Simulation summary

Mg on Ti's site next to a vacancy of O in tetragonal SrTiO3 (space group I4/mcm) (charge +1, spin 1/2, on the O site with 4 Sr and 2 Ti at a mean 2.49 Å, about C1 symmetry, nucleus: Sr with 11 O at 2.60 to 2.84 Å, 2.6 Å from the atom with the most spin) was studied in r2SCAN on HSE06 geometries (remark: this charge is never the stable one; some of the distortion may be the host's own; the isotropic part lacks core polarization), where its isotropic ⁸⁷Sr hyperfine coupling a equals 5.68 MHz and its axial ⁸⁷Sr hyperfine coupling b (A∥ = a + 2b) equals -0.29 MHz.
A N–Sr defect pair (N_O–Sr_Hf) in ZrHfO4 (space group Pc) (polar orthorhombic phase, Hf and Zr in alternate (001) planes, charge +2, spin 1/2, on the O site with 2 Hf and 1 Zr at a mean 2.11 Å, about C1 symmetry, nucleus: Sr with 7 O at 2.26 to 2.79 Å and 1 N at 2.53 Å, part of the defect, 2.53 Å from the atom with the most spin) was studied in r2SCAN on HSE06 geometries (remark: the isotropic part lacks core polarization), where its isotropic ⁸⁷Sr hyperfine coupling a equals 1.41 MHz and its axial ⁸⁷Sr hyperfine coupling b (A∥ = a + 2b) equals -0.58 MHz.
A N–Sr defect pair (N_O–Sr_Hf) in monoclinic HfO2 (charge +2, spin 1/2, on the O site with 3 Hf at a mean 2.08 Å, about C1 symmetry, nucleus: Sr with 7 O at 2.27 to 3.03 Å and 1 N at 2.99 Å, part of the defect, 2.99 Å from the atom with the most spin) was studied in PBEsol on HSE06 geometries (remark: the isotropic part lacks core polarization), where its isotropic ⁸⁷Sr hyperfine coupling a equals 0.34 MHz and its axial ⁸⁷Sr hyperfine coupling b (A∥ = a + 2b) equals -0.13 MHz.